Within HSE06 hybrid DFT, the (11-20) CaYSeS surface (space group R3m, No. 160) (4.0 Å thick) (remark: doubtful: it includes the strain energy of another functional's geometry) is found to have an E_surf of 0.89 J m-2.

Within BEEF-vdW, a substitutional Ta impurity at the Nb site in HfNb2Mo3 (space group P4/mmm, No. 123) (substituted fraction x = 1/8) is found to have a density of states N(E) averaged over approximately EF ± 0.4 eV of 1.060 states/eV per atom.

Within r2SCAN+SOC, the (100) LaPt2Ge surface (space group Pnma, No. 62) (11.4 Å thick) is found to have a work function φ of 4.64 eV.

Within HSE06 hybrid DFT, the (11-20) ordered Ga0.25Al0.75P0.5As0.5 surface (space group P3m1, No. 156) (7.9 Å thick) is found to have a calculated lowest direct bandgap of 2.406 eV.

the (010) Y7Pt2Se2 surface (space group Imm2, No. 44) (7.5 Å thick) was studied in DFT (PBEsol), where its density of states N(E) averaged over approximately EF ± 0.2 eV equals 1.169 states/eV per atom.

Within HSE06 hybrid DFT, InB4Sb5 (space group Cm, No. 8) is found to have a density of states N(E) averaged over approximately EF ± 0.4 eV of 0.103 states/eV per atom.

A substitutional Li impurity at the vanadium site in MgV2O4 (space group I41/amd, No. 141) (substituted fraction x = 1/8) was studied in r2SCAN+D3(BJ)-ATM, where its density of states N(E) averaged over approximately EF ± 0.4 eV equals 0.313 states/eV per atom, its net spin magnetisation per cell equals 0.069 μB and its largest atomic spin magnetic moment equals 1.598 μB.

Within DFT (PBEsol), a substitutional Y impurity at the La site in rhombohedral lanthanum cobaltate (substituted fraction x = 1/8) is found to have a substitution energy E_sub of 0.10 eV.

Within HSE06 hybrid DFT, a thin (11-20)-oriented layer of BaLa3 (approximately 11 Å thick, with Ca on the outermost Ba sites) is found to have a work function φ of 2.89 eV.

Within WC, the (10-10) surface of UHg2 (space group P6/mmm) (4.4 Å film) is found to have a net spin moment of 1.28 μB/atom.

the (11-20) Sc2Pd3Sn2 surface (space group R3m, No. 160) (11.3 Å thick) was studied in r2SCAN+SOC, where its density of states N(E) averaged over approximately EF ± 0.2 eV equals 0.635 states/eV per atom.

Neutral Cu on the Ga site in ZrCuGa (space group Imm2, No. 44) (periodic cell with 24 atoms) was studied in DFT (PBEsol), where its density of states N(E) averaged over approximately EF ± 0.4 eV equals 0.719 states/eV per atom.